First-principles data

trigonal BeCl6SbTl in P3
functional: EV93
calculated electronic band gap: 4.1 eV